First-principles data

a Ge dangling bond (backed by three Ge) with added OH near the interface of SiO2 on Ge(001), 1.0 Å into the Ge from interface 2 by HSE06 (remark: one site in one model; the site was built around H, so may be tight; a lower structure may be missing; its depth differs with its charge; not checked against measurements) => passivation reaction energy (negative if exothermic) exchanging atoms with O2 molecules and H2 molecules (Fermi level at mid-gap of Ge) -2.76 eV, passivation reaction energy (negative if exothermic) from H2O, releasing 1/2 H2 (Fermi level at mid-gap of Ge) -0.14 eV
the second transition state in the aqueous cleavage of the In-As bond of In(OH)2(H2O)-AsH2 (a cluster model of InAs) by HF, 2 further explicit waters, etchant at 1 mol/L, a path on which the metal first binds the new group; at this point: 2 H transfers by ωB97M-V/SMD//B3LYP-D4 => In-As Wiberg bond order (bond to the leaving group) 0.77, intrinsic atomic orbital charge on the central In 1.44 e, intrinsic atomic orbital charge on the leaving As 0.09 e
rock salt ZnO with Y on 4.17% of the cation sites and compensating vacancies on 2.08% of the cation sites, stress-free, one quasi-random Zn45Y2O48 cell by r2SCAN+rVV10 => mean Bader charge of Y 2.18 e, mean Bader charge of Zn 1.33 e, mean Bader charge of O -1.34 e
θ-Al$_2$O$_3$, point defect $\mathrm{F_{O}}$, oxygen site having 3 aluminum neighbours, mean distance 1.79 Å, excess of spin-up over spin-down worth 0 μB at charge +1 and 1 μB at charge 0, charge +1 relaxed to a metastable form by DD-r2SCAN (remark: one charge is never the lowest (negative U); such values missed their lab check) => vertical photoionization energy (electron release from charge 0) 4.40 eV, vertical emission energy if radiative (hole capture at charge 0) 4.25 eV
magnesium oxide (MgO), $\mathrm{H_{i}}$-$\mathrm{Li_{Mg}}$ associate, charge -1, spin 1/2, about C3v symmetry, nucleus: H with 1 Li at 1.69 Å, 3 O at 1.90 Å and 3 Mg at 1.97 Å, part of the defect and with the most spin by PBEsol on HSE06 geometries (remark: this charge is never the stable one) => isotropic ¹H hyperfine coupling a 1035 MHz, axial ¹H hyperfine coupling b (A∥ = a + 2b) 5.81 MHz, net spin on the atom (in its Voronoi cell) 0.473 electrons
RP Ca$_4$Zr$_3$O$_{10}$, (001)-oriented film under -2% biaxial strain, space group P21/c, axes of the ideal Ruddlesden-Popper cell with a ≤ b, single domain, 0 K, constant strain by PBEsol (remark: not checked against measurements; the Ruddlesden-Popper cell can't hold tilts that may lower it) => lowest principal static permittivity 24.7, middle principal static permittivity 29.4, highest principal static permittivity 41.2
Ge(100)-(2×1), with one Br on each dimer atom, etch step (*Ge)GeBr3 + F(g) → *Ge• + GeBr3F(g) (F• breaking the last Ge-Ge back bond; once the site has reacted with 2 Br2), 1.28 nm² cell by r2SCAN+rVV10 (remark: includes the strain of a crowded layer; other bonds change too) => zero-point correction to the reaction energy (from the separated reactants to the separated products) 0.04 eV
zinc-blende ZnS, point defect $\mathrm{Pt_{Zn}}$ by HSE06 => zero phonon line (hole capture at charge -1) 1.95 eV, relaxation energy (hole capture at charge -1) 0.71 eV, mean phonon energy (hole capture at charge -1) 18 meV, lower bound on the Huang Rhys factor (hole capture at charge -1) 39.0, classical barrier to nonradiative capture (hole capture at charge -1) 0.54 eV, emission peak if radiative (hole capture at charge -1) 1.24 eV
2H-WSe$_2$, $\mathrm{P_{Se}}$-$\mathrm{Mo_{W}}$ associate, 2H polytype, at the measured lattice, charge 0, Cs symmetry, local vibrational mode: the 2nd highest of 3, mainly a stretch of W-P by PBEsol => harmonic wavenumber 349 cm-1
α-cristobalite SiO2(101) with 4.9 single silanols per nm², band of the Hf-O stretch of OH bonded to Hf (mixed with the bend of OH bonded to Hf; the 3rd highest in wavenumber of 3 such; 2 modes per cell) at the reacting site before the step Hf-O-H* + GaMe3 → Hf-O-GaMe2* + CH4 (earlier: HfCl4 binds at O-H and loses Cl as HCl, then H2O replaces the grafted group's Cl with OH, releasing HCl (three times)), 1.6 nm² cell by PBEsol (remark: not checked against measurements) => infrared intensity (per cell, field normal to the surface) 2.5 km/mol
Ti(C$_6$H$_6$)$_2$* → Ti(C$_6$H$_6$)* + C$_6$H$_6$* on C54-TiSi$_2$(111) (Si-terminated) with 8.8 Si/nm² preadsorbed, slab cell with a surface area of 1.82 nm² by rev-vdW-DF2 (remark: the search may have missed a lower arrangement of the layer; DFT didn't follow the whole path) => Ti-C distance in the transition state (breaking bond) 3.63 Å, magnitude of the transition state's imaginary frequency (rigid slab) 80 cm-1, net Bader charge on the adsorbate in the transition state 0.92 e, zero-point correction to the forward barrier -0.06 eV
reconstructed clean β-Si$_3$N$_4$(0001), one impact of a neutral 15 eV Ar atom, along the surface normal, aimed 0.1 Å off the outermost atom (N), line of flight 0.10 Å from N at the top and 1.47 Å from Si 0.6 Å down from the top, substrate at 0 K, depths positive below the host's highest atom, negative above by r2SCAN molecular dynamics (remark: one trajectory, not a mean) => gain in potential energy (at 111.8 fs) 5.26 eV, gain in potential energy (at 125.8 fs) 4.57 eV, gain in potential energy (at 139.8 fs) 3.74 eV, gain in potential energy (at 153.8 fs) 3.61 eV, gain in potential energy (at 195.8 fs) 2.96 eV